First-principles data

| formula | space group | system | method | remark | highest potential energy of any trajectory frame, referenced to the ideal crystal [eV] |
|---|---|---|---|---|---|
| Si | Fd$\bar{3}$m, no. 227 | struck Si lattice atom, primary knock-on atom with 4 bonds to Si, given 15.7 eV of kinetic energy along [0.03 -1 0.37], 43° from head-on with a bonded neighbor, aimed 1.2 Å wide of the Si atom 4.3 Å ahead, one 144-atom simulation at 0 K | r2SCAN | not checked against measurements | 13.64 |